{"compound": "monoclinic Ca2Sn3O8", "space_group": "C2/m, monoclinic", "method": "G0W0 with the Bethe-Salpeter equation (from r²SCAN)", "lowest zero-momentum exciton energy E_X (G0W0/BSE) [eV]": 4.77, "calculated exciton binding energy included in the optical gap [eV]": 0.50}
{"compound": "rhombohedral TlDyS2", "space_group": "R-3m, rhombohedral", "method": "G0W0 with the Wannier-Mott model (from r²SCAN)", "remark": "with the binding by the Wannier-Mott model", "lowest zero-momentum exciton energy E_X (G0W0/BSE) [eV]": 3.80}
{"compound": "Ba2CaO3", "space_group": "P-3m1", "method": "G0W0 with the Bethe-Salpeter equation (from r²SCAN)", "lowest zero-momentum exciton energy E_X (G0W0/BSE) [eV]": 3.92}
{"compound": "tetragonal zirconium germanate (ZrGeO4)", "space_group": "I4_1/a, tetragonal", "method": "G0W0 with the Bethe-Salpeter equation (from r²SCAN)", "lowest zero-momentum exciton energy E_X (G0W0/BSE) [eV]": 5.77, "calculated exciton binding energy included in the optical gap [eV]": 0.67}
{"compound": "CaSiTeO6", "space_group": "P312", "method": "G0W0 with the Bethe-Salpeter equation (from r²SCAN)", "lowest zero-momentum exciton energy E_X (G0W0/BSE) [eV]": 5.73, "calculated exciton binding energy included in the optical gap [eV]": 1.17}
{"compound": "hexagonal BaGa(BO3)F2", "space_group": "P6_3/m, hexagonal", "method": "G0W0 with the Bethe-Salpeter equation (from r²SCAN)", "lowest zero-momentum exciton energy E_X (G0W0/BSE) [eV]": 8.17, "calculated exciton binding energy included in the optical gap [eV]": 0.94}
{"compound": "ZrGe2O6", "space_group": "P-31m", "method": "G0W0 with the Bethe-Salpeter equation (from r²SCAN)", "lowest zero-momentum exciton energy E_X (G0W0/BSE) [eV]": 5.38, "calculated exciton binding energy included in the optical gap [eV]": 0.73}
{"compound": "tetragonal RbZn4P3", "space_group": "P4/mmm, tetragonal", "method": "G0W0 with the Wannier-Mott model (from r²SCAN)", "lowest zero-momentum exciton energy E_X (G0W0/BSE) [eV]": 1.03}
{"compound": "ZnCN2", "space_group": "I-42d", "method": "G0W0 with the Bethe-Salpeter equation (from r²SCAN)", "lowest zero-momentum exciton energy E_X (G0W0/BSE) [eV]": 5.33, "calculated exciton binding energy included in the optical gap [eV]": 0.77}
{"compound": "monoclinic Ge2SeS", "space_group": "P2_1/m, monoclinic", "method": "G0W0 with the Wannier-Mott model (from r²SCAN)", "lowest zero-momentum exciton energy E_X (G0W0/BSE) [eV]": 1.70}
{"compound": "Ti2SnO6", "space_group": "P-31m", "method": "G0W0 with the Bethe-Salpeter equation (from r²SCAN)", "lowest zero-momentum exciton energy E_X (G0W0/BSE) [eV]": 3.68, "calculated exciton binding energy included in the optical gap [eV]": 0.42}
{"compound": "Ruddlesden-Popper barium orthostannate", "space_group": "I4/mmm, tetragonal", "method": "G0W0 with the Bethe-Salpeter equation (from r²SCAN)", "lowest zero-momentum exciton energy E_X (G0W0/BSE) [eV]": 4.91, "calculated exciton binding energy included in the optical gap [eV]": 0.38}
{"compound": "trigonal RbK3(SeO3)2", "space_group": "P-3, trigonal", "method": "G0W0 with the Bethe-Salpeter equation (from r²SCAN)", "lowest zero-momentum exciton energy E_X (G0W0/BSE) [eV]": 5.56, "calculated exciton binding energy included in the optical gap [eV]": 2.08}
{"compound": "wolframite indium niobate", "method": "G0W0 with the Bethe-Salpeter equation (from r²SCAN)", "lowest zero-momentum exciton energy E_X (G0W0/BSE) [eV]": 4.55, "calculated exciton binding energy included in the optical gap [eV]": 0.63}
{"compound": "Ba4PtTi3O12", "space_group": "R-3m", "method": "G0W0 with the Bethe-Salpeter equation (from r²SCAN)", "lowest zero-momentum exciton energy E_X (G0W0/BSE) [eV]": 2.93, "calculated exciton binding energy included in the optical gap [eV]": 0.59}
{"compound": "triclinic CdGe2O5", "space_group": "P-1, triclinic", "method": "G0W0 with the Bethe-Salpeter equation (from r²SCAN)", "lowest zero-momentum exciton energy E_X (G0W0/BSE) [eV]": 4.10, "calculated exciton binding energy included in the optical gap [eV]": 0.26}
{"compound": "rhombohedral magnesium orthotellurate (Mg3TeO6)", "space_group": "R3, rhombohedral", "method": "G0W0 with the Bethe-Salpeter equation (from r²SCAN)", "lowest zero-momentum exciton energy E_X (G0W0/BSE) [eV]": 5.51, "calculated exciton binding energy included in the optical gap [eV]": 0.95}